Calculated properties

the gas-phase dissociation WHCl4 → WCl4 + H
functional: ωB97M-V//ωB97X-D3(BJ)
remark: not checked against measurements
bond dissociation energy at 0 K: 1.83 eV

reaction Ru(acac)2(CO)2* → Ru(CH3C(O)CC(CH3)O)(acac)(CO)2* + H* on Ru/Si-terminated CsCl-type RuSi(110), acac: acetylacetonate
functional: harmonic transition-state theory on rev-vdW-DF2
remark: this method missed its lab check on barriers
log10 of the forward rate constant in s⁻¹ (200 °C): 3.2
log10 of the forward rate constant in s⁻¹ (300 °C): 4.8
log10 of the forward rate constant in s⁻¹ (400 °C): 5.8
log10 of the backward rate constant in s⁻¹ (300 °C, per site at unit coverages): -3.8
log10 of the reaction probability per collision from the gas (300 °C): -7.6

loss of one H atom from adsorbed CH3NH2 to the Mo(321) surface, leaving CH3NH* and H*
functional: RPBE//rev-vdW-DF2
activation barrier from the adsorbed reactant: 0.74 eV
energy of the transition state relative to the gas-phase reactant: -0.04 eV

zincite (ZnO), Au atom occupying a Zn lattice site, charge -1, Au relaxed off the site, no free-carrier scattering, 1e20 defects/cm³
functional: HSE06 (partly with r2SCAN force constants) + T-matrix and Boltzmann transport
remark: the same calculation in r2SCAN missed its lab check on dopants that give free carriers; the defect's scattering is probably a little low
mean phonon-defect scattering rate (1.5 THz): 64 ns⁻¹
mean phonon-defect scattering rate (2 THz): 160 ns⁻¹
mean phonon-defect scattering rate (3 THz): 65 ns⁻¹
mean phonon-defect scattering rate (4 THz): 67 ns⁻¹

amorphous InGaZnO4 (cooled at 3 K/ps), Zn atom (bonded to 4 O; 3.50 Å from the defect) at an O vacancy holding one H (charge -1; as H on metal; the missing O was bonded to 3 Ga; nearest metals Ga at 1.9 Å, Ga at 2.4 Å, Ga at 2.5 Å, Ga at 2.7 Å and Zn at 3.4 Å)
functional: DFT (r2SCAN)
remark: such values missed their lab check; a learned potential made the glass; it may ionize in a larger cell; metals trap two of the electrons, and in HSE06 such forms are almost never as stable as charge +1
quadrupole coupling C_Q of ⁶⁷Zn: 29.6 MHz
field-gradient asymmetry η: 0.70

bare TiN(100), reaction MoOCl4 → MoOCl3* + Cl* at a full inhibitor layer of butylphosphonic acid (bound by BuPO3H2 → PC4H10O3* + ½ H2; 5.6 per nm²), 1.78 nm² cell
functional: optB88-vdW//r2SCAN+rVV10
remark: not checked against measurements; a surface atom is drawn up, over an unknown barrier; from a constrained structure, not a true saddle; its electronic state is in doubt
transition-state energy (relative to the separated reactants): 4.80 eV
shift of the transition-state energy by the inhibitor (inhibited less uninhibited surface, each at its best site): 9.56 eV

(2×2)-O/Ru(0001) (0.25 ML, hcp hollow), C atom (bonded to 3 H and C; C-C 1.52 Å) of intact adsorbed SiMe3(NEt2), coverage 0.99 per nm²
functional: r2SCAN on r2SCAN+rVV10 geometries
remark: the hole is probably overscreened in this small cell
Bader charge of C (with the core hole, counting its charge): -1.10 e
adsorbate's gain of Bader electrons with the core hole (which overstates the charge transfer): 0.32

amorphous organosilica (SiCOH) with a quarter of its siloxane linkages replaced by Si-CH2-Si (represented by Si32C16O48H32), reaction Si-C + H2 → Si-H + H-C of one molecule with one Si-C bond, at one 1.86 Å bond picked as typical, with the attacked Si bonded to 2 O and 2 C, and the leaving C to 2 H and 2 Si at angles of 107°, 110° and 115° to the bond
functional: r2SCAN on r2SCAN+rVV10 geometries
remark: barely checked against measurements; the glass is a bond-switching model; other bonds change too; probably about 0.2 eV too low, to judge by coupled cluster on molecules
transition-state energy (relative to the free gas and the empty glass): 3.01 eV
activation barrier (from the molecule's lowest state beside the bond): 2.97 eV